Computed values

| crystal | symmetry | theory | result |
|---|---|---|---|
| Co8 Ir1 | #139 | r²SCAN | root-mean-square displacement of Co along one axis at 0 K 0.039 Å; root-mean-square displacement of Ir along one axis at 0 K 0.028 Å |
| Fe1 Mn1 Si1 | #189 | r²SCAN | root-mean-square displacement of Mn along one axis at 0 K 0.043 Å; root-mean-square displacement of Fe along one axis at 0 K 0.039 Å; root-mean-square displacement of Si along one axis at 0 K 0.046 Å |
| Au1 Ga1 S2 | #166 | r²SCAN | root-mean-square displacement of Au along one axis at 0 K 0.042 Å; root-mean-square displacement of Ga along one axis at 0 K 0.045 Å; root-mean-square displacement of S along one axis at 0 K 0.047 Å |
| Au4 Ti1 | #87 | r²SCAN | root-mean-square displacement of Ti along one axis at 0 K 0.044 Å; root-mean-square displacement of Au along one axis at 0 K 0.033 Å |